Computed values

Task: estimate the r²SCAN result for the (10-11) surface of Zr6CO (P-31c) (ending in Zr over Zr, Zr and Zr and, on the other side, ending in Zr over O).
Answer: mean surface energy 1.91 J/m² and mean tensile surface stress averaged over directions 1.6 N/m

Task: estimate the r²SCAN result for a (201) slab of monoclinic SnNb5Se8 (C2/m) (Sn termination above Se and, on the other side, Se termination above Se and Nb).
Answer: mean surface energy 0.74 J/m² and mean tensile surface stress averaged over directions 0.8 N/m

Q: What does r²SCAN give for a (0001) slab of hexagonal WCo7 (P-6m2) (WCo3 termination above 4 Co and, on the other side, 4 Co termination above WCo3)?
A: The mean surface energy is 2.35 J/m² and the mean tensile surface stress averaged over directions is 3.1 N/m.

Q: What does r²SCAN give for a (10-11) slab of hexagonal Nb2NiAl3 (P63/mmc) (2 Al termination above Ni and, on the other side, Nb termination above NbAl)?
A: The mean surface energy is 2.44 J/m² and the mean tensile surface stress averaged over directions is 2.4 N/m.

Q: What does r²SCAN give for a (011) slab of orthorhombic ordered Hf1.5Ti0.5N (Amm2) (a half-occupied layer of N termination above Hf and, on the other side, a half-occupied layer of N termination above Hf, Hf, N and Ti)?
A: The mean surface energy is 2.57 J/m² and the mean tensile surface stress averaged over directions is 0.9 N/m.

Task: estimate the r²SCAN result for the (0001) surface of η-TiNi3 (P63/mmc) (ending in TiNi3 over TiNi3).
Answer: mean surface energy 2.43 J/m² and mean tensile surface stress averaged over directions 2.2 N/m

Task: estimate the r2SCAN+rVV10 result for a (110) slab of tetragonal AgHg2AlTe4 (I-42m) (AgAlTe2 termination above Te and, on the other side, Te termination above 2 Hg).
Answer: mean surface energy 0.35 J/m² and mean tensile surface stress averaged over directions 0.4 N/m

Task: estimate the r²SCAN result for a (103) slab of tetragonal Sr4V3O10 (I4/mmm) (VO termination above SrO and, on the other side, SrO termination above O).
Answer: mean surface energy 1.44 J/m² and mean tensile surface stress averaged over directions 0.9 N/m

Task: estimate the r²SCAN result for a (001) slab of tetragonal ScCo2RuC (P4/mmm) (Co2C termination above ScRu and, on the other side, ScRu termination above Co2C).
Answer: mean surface energy 2.18 J/m² and mean tensile surface stress averaged over directions 2.6 N/m

Q: What does r2SCAN+rVV10 give for the (010) surface of BaSn2S5 (Pccn) (ending in BaS over S and, on the other side, ending in S over Sn)?
A: The mean surface energy is 0.56 J/m² and the mean tensile surface stress averaged over directions is 0.5 N/m.

Task: estimate the r²SCAN result for a (10-11) slab of hexagonal Nd3MnAlS7 (P63) (S termination above S and Nd).
Answer: mean surface energy 0.83 J/m² and mean tensile surface stress averaged over directions 0.0 N/m

Task: estimate the r²SCAN result for a (101) slab of tetragonal Sc2Rh5P2 (P4/mmm) (a half-occupied layer of Rh termination above Sc, P, 2 Rh and ScRh and, on the other side, P termination above a half-occupied layer of Rh and ScRh).
Answer: mean surface energy 2.12 J/m² and mean tensile surface stress averaged over directions 1.5 N/m

Q: What does r²SCAN give for a (001) slab of CaIrO3-type MgGeO3 (O termination above Ge and, on the other side, MgO termination above O)?
A: The mean surface energy is 1.02 J/m², the filled surface states above valence top is 0.83 eV and the mean tensile surface stress averaged over directions is -5.1 N/m.

Q: What does r²SCAN give for a (001) slab of orthorhombic LaRu2RhB2 (Cmmm) (Ru2Rh termination above LaB2 and, on the other side, LaB2 termination above Ru2Rh)?
A: The mean surface energy is 2.22 J/m² and the mean tensile surface stress averaged over directions is -1.0 N/m.

Q: What does r²SCAN give for a (100) slab of cubic La21Fe8C12Bi7 (Fm-3m) (a half-occupied layer of C termination above 4 La and, on the other side, a half-occupied layer of C termination above La5Bi5)?
A: The mean surface energy is 0.85 J/m² and the mean tensile surface stress averaged over directions is 0.9 N/m.

Q: What does r²SCAN give for the (10-11) surface of Zr5C4N (R-3m) (ending in half a plane of C over Zr and N and, on the other side, ending in half a plane of C over Zr, C, Zr, C, Zr and C)?
A: The mean surface energy is 3.34 J/m² and the mean tensile surface stress averaged over directions is -1.2 N/m.

Task: estimate the r2SCAN+rVV10 result for the (001) surface of InTe5 (Cm) (ending in Te over Te, Te and Te and, on the other side, ending in Te over In, Te and Te).
Answer: mean surface energy 0.33 J/m² and mean tensile surface stress averaged over directions 0.8 N/m

Task: estimate the r²SCAN result for a (10-10) slab of hexagonal SrAu6In4 (P-6) (a half-occupied layer of Au termination above Au and In and, on the other side, a half-occupied layer of Au termination above Au, In, In, Au, Au and Sr).
Answer: mean surface energy 0.73 J/m² and mean tensile surface stress averaged over directions 0.2 N/m

Task: estimate the r²SCAN result for a (010) slab of orthorhombic Pt2NiGe (Fmmm) (Ni termination above 2 Pt and, on the other side, Pt2Ge2 termination above Ni).
Answer: mean surface energy 1.96 J/m² and mean tensile surface stress averaged over directions 2.7 N/m

Task: estimate the r²SCAN result for the (100) surface of Y4GeSi3 (Pmm2) (ending in Y2GeSi over Y2Si2 and, on the other side, ending in Y2Si2 over Y2GeSi).
Answer: mean surface energy 1.18 J/m² and mean tensile surface stress averaged over directions 2.2 N/m

Task: estimate the r2SCAN+rVV10 result for the (103) surface of Ba2Sc2Bi2S (I4/mmm) (ending in Ba (out of Ba2Sc) over ScS and, on the other side, ending in Bi over BaSc (out of Ba2Sc) and Bi).
Answer: mean surface energy 0.76 J/m² and mean tensile surface stress averaged over directions 0.4 N/m

Task: estimate the r²SCAN result for a (111) slab of cubic TbNi4Au (F-43m) (3 Ni termination above Au and, on the other side, Tb termination above Ni).
Answer: mean surface energy 1.84 J/m² and mean tensile surface stress averaged over directions 1.6 N/m

Task: estimate the r²SCAN result for the (11-1) surface of Cu2ZnSiTeS3 (Cm) (ending in half a plane of Zn over S).
Answer: mean surface energy 0.48 J/m² and mean tensile surface stress averaged over directions -0.2 N/m

Task: estimate the r2SCAN+rVV10 result for the (110) surface of Ga2Te3 (Cc) (ending in Ga over Te and, on the other side, ending in Te over GaTe).
Answer: mean surface energy 0.54 J/m² and mean tensile surface stress averaged over directions -0.1 N/m

Q: What does r²SCAN give for the (0001) surface of SrV6O11 (P63/mmc) (ending in SrVO3 over V and, on the other side, ending in V over 4 O)?
A: The mean surface energy is 0.94 J/m² and the mean tensile surface stress averaged over directions is 0.2 N/m.

Task: estimate the r²SCAN result for a (100) slab of monoclinic Ba4YPt3O12 (C2/m) (BaO termination above 2 O and, on the other side, Ba termination above O).
Answer: mean surface energy 0.92 J/m² and mean tensile surface stress averaged over directions 0.5 N/m

Q: What does r²SCAN give for a (001) slab of tetragonal La2Pt3CuSi4 (P-4m2) (a half-occupied layer of La termination above Si and, on the other side, a half-occupied layer of La termination above Pt)?
A: The mean surface energy is 1.65 J/m² and the mean tensile surface stress averaged over directions is 0.9 N/m.

Task: estimate the r²SCAN result for the (10-11) surface of InTaSe2 (P-6m2) (ending in half a plane of Se over Se and Ta and, on the other side, ending in half a plane of Se over In).
Answer: mean surface energy 0.58 J/m² and mean tensile surface stress averaged over directions 0.4 N/m

Q: What does r²SCAN give for a (111) slab of cubic ZrRuRhAl (F-43m) (Rh termination above Al and, on the other side, Zr termination above Ru)?
A: The mean surface energy is 2.71 J/m² and the mean tensile surface stress averaged over directions is 3.4 N/m.

Q: What does r2SCAN+rVV10 give for a (110) slab of tetragonal Ag2BeSnTe4 (I-42m) (BeSnTe2 termination above Te and, on the other side, Te termination above 2 Ag)?
A: The mean surface energy is 0.43 J/m² and the mean tensile surface stress averaged over directions is 0.7 N/m.

Q: What does r²SCAN give for a (110) slab of tetragonal Sc2Pd2In (P4/mbm) (2 In termination above Sc and, on the other side, Sc termination above Pd)?
A: The mean surface energy is 1.49 J/m² and the mean tensile surface stress averaged over directions is 1.2 N/m.

Q: What does r²SCAN give for a (001) slab of orthorhombic CaAuSn (Imm2) (a half-occupied layer of Ca termination above 2 Au and, on the other side, a half-occupied layer of Ca termination above Ca and 2 Sn)?
A: The mean surface energy is 0.97 J/m² and the mean tensile surface stress averaged over directions is -0.3 N/m.